r2SCAN+rVV10 predicts that the reaction La-O + NH3 → La-NH2 + H-O of one molecule with one La-O bond in amorphous LaAlO3 (at one 2.79 Å bond picked for a low transition state, with the attacked La bonded to 6 O, and the leaving O to 4 La at angles of 87°, 127° and 130° to the bond, before the molecule comes) (remark: a learned potential made the glass) has a partial charge of the attacked lanthanum from Bader analysis of 2.12 e and a Bader charge q(O) of the leaving atom of -1.36 e.
scalar-relativistic ωB97M-V gives an isolated pair of neutral Fe and Re atoms (lowest electronic state found, head-on collision, by centre-of-mass energy) (remark: not checked against measurements) a turning-point distance for a collision energy of 300 eV of 0.846 Å, a turning-point distance for a collision energy of 1000 eV of 0.641 Å and a turning-point distance for a collision energy of 3000 eV of 0.4649 Å.
ωB97X-D3(BJ) gives gaseous SiI(NMe2)3⁻ (doublet, anion of: tris(dimethylamino)iodosilane) (remark: the ion is at best metastable) a highest Hirshfeld spin population of any NMe2 group of 0.12.
r2SCAN+rVV10//rev-vdW-DF2 gives N(CH3)3 on the (110) surface of tungsten (remark: the same calculation in rev-vdW-DF2 missed its lab check) an adsorption energy ΔE_ads (exothermic negative) of -1.43 eV and a formation energy w.r.t. CH4(g) + NH3(g) + H2(g) of 1.53 eV.
DFT (PBEsol) gives vacancy-mediated Hf diffusion on the Ga sublattice in alpha-GaN (path: the lowest for long-range travel within one plane, charge -2) (remark: a rival form or path lies close; not checked against measurements) a migration volume (positive if pressure raises the barrier) of 0.6 Å^3, a rate of change of the diffusion barrier with equibiaxial tensile strain in the (001) plane of 92 meV/%, a minimum strain derivative of the migration barrier over orientations, uniaxial stress along [100] (tensile strain positive) of -25 meV/% and a largest (most positive) strain coefficient of the migration energy among orientations, under uniaxial tension along [100] of 143 meV/%.
DFT (r2SCAN) gives a substitutional N impurity at the As site in CuAu-ordered Ga0.5Al0.5As in P-4m2 (an ordered alloy) a Bader charge on N for defect charge state q = 0 of -2.01 e.
RPBE//rev-vdW-DF2 gives the reaction Mo(PhEt)2* + O* → Mo(PhEt)* + cyclo[C(CH2CH3)(O)CHCHCHCHCH]* on Mo(110) precovered with 4.6 O per nm² (1.75 nm² cell, PhEt: ethylbenzene) (remark: the clean surface's value is doubtful; only an estimate, as no saddle converged; the clean surface's cell may differ in width; it binds differently on the clean surface) an ETS(covered) − ETS(clean), both relative to the gas phase of 0.63 eV.
r2SCAN on r2SCAN+rVV10 geometries gives a Si atom (bonded to 2 C and 2 Cl) of intact adsorbed SiMe2Cl2 on p(2×2) asymmetric-dimer reconstruction of clean Si(100) (coverage 0.85 per nm²) (remark: at best metastable, as a reacted form is lower; less sure, as electrons probably drifted into a level that the hole pulls down) a Bader atomic charge q(Si) in the core-hole final state, hole charge counted of 1.92 e and a core-hole-induced increase in the adsorbate's Bader electron count (overestimates CT) of 0.23.